{"formula": "tetragonal Co2NiRu", "sg": "#123", "xc": "LDA", "electronic density of states near the Fermi level (within about 0.2 eV) [states/eV per atom]": 1.472, "avg. Fermi velocity v_F [10⁵ m/s]": 2.714, "spin polarization P close to the Fermi level [%]": 3.72, "largest local spin magnetic moment μ_spin [μB]": 1.206}